Calculated properties

Q: What does r2SCAN+U give for O4 Si1 V2 (Pnma)?
A: The ΔE_f is -2.58 eV/atom.

Q: What does r2SCAN+U give for vanadyl molybdate (P4/n)?
A: The elastic shear modulus is 29.5 GPa and the elastic modulus (E) is 65 GPa.

Q: What does r2SCAN give for Re1 Si1 Ta2 (111) (P42/nbc)?
A: The E_vac − E_F is 4.40 eV.

Task: estimate the r2SCAN+rVV10 result for As1 O4 W1 (P1).
Answer: theoretical density 5.95 g/cm³, E_compound − E_competing phases 41 meV/atom and E_coh per atom 5.68 eV/atom